* CuAu6Ga (I4/mmm): r2SCAN meta-GGA plasma frequency ωp 7.44 eV, rms Fermi velocity ⟨v_F²⟩^(1/2) 11.6 ×10⁵ m/s, product of resistivity and mean free path 10.7 ×10⁻¹⁶ Ω m², ħω_p,min 6.50 eV, largest principal plasma frequency 7.87 eV, ρλ product along the best axis 9.51 ×10⁻¹⁶ Ω m²
* Pd4AgTe (P21/m): r2SCAN meta-GGA 400–700 nm absorption cross section per volume of a sphere in water in the small-particle limit 19 μm²/μm³, 700–1350 nm absorption cross section per volume of a sphere in water in the small-particle limit 5.2 μm²/μm³
* Nb3WRe (Cmcm): r2SCAN meta-GGA real part of the dielectric constant at a wavelength of 633 nm -2.6, imaginary permittivity ε″ at 633 nm 28
* K2In2B2P4O16(OH)2 (P-1): r2SCAN meta-GGA bulk elastic modulus 60 GPa
* K4RuH6 (R-3c): r2SCAN meta-GGA average partial charge on potassium by Bader partitioning 0.78 e, average partial charge on ruthenium by Bader partitioning 0.19 e, average partial charge on hydrogen by Bader partitioning -0.55 e
* CsSiHTeSe (Cm): r2SCAN+rVV10 shifted to the HSE06 gap calculated E_onset − Eg 0.17 eV, lowest photon energy with direct absorption coefficient α_dir ≥ 10 μm⁻¹ 3.76 eV, absorption coefficient at 589 nm from direct transitions 1.8 per μm, ideal solar cell efficiency for a 0.5 μm thick absorber with direct absorption only 17.2 %
* Cs2BeGeSe4 (Fddd): r2SCAN+rVV10 mean Cs Bader volume 39.1 Å^3, mean Be Bader volume 2.4 Å^3, mean Ge Bader volume 14.9 Å^3, mean Se Bader volume 39.9 Å^3
* YMg3Ru (P21/m): r2SCAN meta-GGA worst-axis ρ0λ 23.9 ×10⁻¹⁶ Ω m²
* body-centered cubic Th: r2SCAN meta-GGA (remark: elastically unstable) ρ 11.9 g/cm3 [experiment: density 11.1 g/cm³ (β, bcc, high-temperature phase)]
* LiEuP3O9 (P-1): r2SCAN shifted to the HSE06 gap n(589 nm) at 30° from the a axis 1.60, RI at 589 nm (43° from the c axis) 1.62, n(589 nm) at 45° from the b axis 1.64
* Ca2CuIrO6 (C2/m): r2SCAN meta-GGA Curie–Weiss temperature -140 K
* benitoite-type KCaP3O9: r2SCAN shifted to the HSE06 gap index of refraction at 589 nm for light polarized perpendicular to the c-axis 1.52, n (E ∥ c, λ = 589 nm) 1.55
* Sc4PTeSe2 (P2/m): r2SCAN meta-GGA wavelength of the reflectance dip 560 nm, reflectance at the dip minimum 24 %
* NaTl2RhF6 (Fm-3m): r2SCAN meta-GGA B/G 2.29, speed of sound (longitudinal) 3.43 km/s, transverse sound velocity 1.80 km/s, average elastic wave velocity vm 2.01 km/s, θD 242 K, minimum lattice thermal conductivity 0.64 W m-1 K-1
* NiPt (C2/m): r2SCAN meta-GGA worst-axis ρ0λ 8.70 ×10⁻¹⁶ Ω m², spin polarization of the current 22 %
* CsWF7 (Pa-3): r2SCAN shifted to the HSE06 gap refractive index in the long-wavelength limit 1.56, high-frequency dielectric constant ε∞ 2.44, refractive index at a wavelength of 589 nm 1.58, Abbe's number 56, lowest photon energy with direct absorption coefficient α_dir ≥ 1 μm⁻¹ 6.47 eV, calculated E_onset − Eg 0.01 eV
* Mg3CuGa2 (Ibam): r2SCAN meta-GGA ΔEf -0.09 eV atom⁻¹
* Ag4GeSb3Te8 (R-3m): r2SCAN+rVV10 mean Ag Bader volume 20.4 Å^3, mean Ge Bader volume 20.4 Å^3, mean Sb Bader volume 25.1 Å^3, mean Te Bader volume 31.9 Å^3
* SmAu3Al7 (R-3c): r2SCAN meta-GGA 400–700 nm absorption cross section per volume of a sphere in water in the small-particle limit 10 μm²/μm³, 700–1350 nm absorption cross section per volume of a sphere in water in the small-particle limit 3.4 μm²/μm³
* C18H48GeSi4 (R3): r2SCAN+rVV10 electron effective mass 1.00 mₑ
* C10H10BrO5P (P-1): r2SCAN+rVV10 calculated direct gap Eg^dir 2.66 eV
* Y3Ni2Zn4 (C2/m): r2SCAN meta-GGA bulk elastic modulus 80 GPa
* LaCuAl3 (I-4m2): r2SCAN meta-GGA absolute value of eQV_zz/h at the copper nucleus 13.9 MHz, frequency of the uppermost Cu NQR line 6.94 MHz
* C12H12Br4CuN2 (P-1): r2SCAN+rVV10 average partial charge on nitrogen by Bader partitioning -1.32 e, average partial charge on hydrogen by Bader partitioning 0.07 e, average partial charge on copper by Bader partitioning 0.94 e, average partial charge on carbon by Bader partitioning 0.17 e, average partial charge on bromine by Bader partitioning -0.30 e
* C17H16BrNO (P21): r2SCAN+rVV10 number of 2p electrons per carbon atom in filled states 2.7, barycentre of the filled part of the C 2p band referenced to the valence band edge Ev -5.53 eV, number of 1s electrons per hydrogen atom in filled states 0.7, barycentre of the filled part of the H 1s band referenced to the valence band edge Ev -6.27 eV, number of 2p electrons per oxygen atom in filled states 4.6, barycentre of the filled part of the O 2p band referenced to the valence band edge Ev -4.54 eV
* SrPuN2 (R-3m): r2SCAN meta-GGA principal EFG component Vzz at the Sr site -7.03 ×10²¹ V/m², ηQ(Sr) 0.00, absolute value of eQV_zz/h at the strontium nucleus 51.8 MHz, frequency of the uppermost Sr NQR line 8.64 MHz, principal EFG component Vzz at the N site 1.22 ×10²¹ V/m², ηQ(N) 0.00
* Sr3Mg8Zn3 (Immm): r2SCAN meta-GGA perceptual lightness L* 89, redness (a*) -1, b* value 4, chroma in the CIE L*a*b* colour space 4
* Ni2CoSi (P21/m): r2SCAN meta-GGA ΔEf -0.29 eV atom⁻¹
* BaPdIn4 (Cmcm): r2SCAN meta-GGA DOS(EF) 0.38 per eV per atom
* CsKFe2Cl8 (C2/m): r2SCAN+U+rVV10 maximum integrated spin magnetization within an atomic sphere 3.90 μB
* Tl3Ag(SeO4)2 (P-3m1): r2SCAN meta-GGA mn* parallel to the (001) plane 1.0 mₑ, effective mass of electrons along the crystallographic c axis 0.36 mₑ
* ZrNi3As2 (C2/m): r2SCAN meta-GGA ΔEf -0.62 eV atom⁻¹